Computed values

## LiGdSiO$_4$ (Pnma)
HSE06 results
calculated least direct gap: 6.73 eV

## MgInAsTe (P-3m1)
r2SCAN+rVV10 results
density: 5.28 g/cm³
energy above competing phases: 176 meV/atom
cohesive energy: 3.03 eV/atom
states at Fermi level: 0.24 per eV per atom

## Ca$_3$Mg$_2$As$_2$Te$_2$ (P-3m1)
r2SCAN+rVV10 results
shear modulus: 34 GPa
Young's modulus: 82 GPa

## SrIrIn$_2$ (Cmcm)
rev-vdW-DF2 results
net magnetic moment: 0.00 μB per atom

## Pd$_{16}$B$_3$ (C2/c), (010) slab
r2SCAN results
remark: on (010), C nearest to Pd, O to B
barrier to splitting gaseous CO2 in r2SCAN: 0.72 eV

## Al$_2$GeTe$_2$ (P3m1)
r2SCAN+rVV10 results
shear modulus: 18 GPa
Young's modulus: 46 GPa

## Sc$_2$Mg$_3$Sn$_3$ (P6$_3$/mcm)
r2SCAN results
net magnetic moment: 0.00 μB per atom

## ZnTaAsO6 (P2/m)
r2SCAN results
volume: 10.8 Å³ per atom

## NaCuMgTe$_2$ (P3m1)
r2SCAN results
net magnetic moment: 0.00 μB per atom

## Mg$_2$CoCuSb$_2$ (P-4m2), (001) slab
RPBE results
adsorption energy of H by RPBE: -0.21 eV

## cubic cesium strontium bromide (Pm-3m)
r2SCAN+rVV10 results
formation energy: -2.26 eV per atom

## GeSiS$_3$ (P2$_1$/c)
r2SCAN results
volume: 25.5 Å³ per atom